CoSc3C4 (space group Immm), (112) surface; DFT-r2SCAN; work function φ: 3.30 eV
Cu3AsS4 (space group I-42m), (102) surface; DFT-r2SCAN; work function φ: 5.54 eV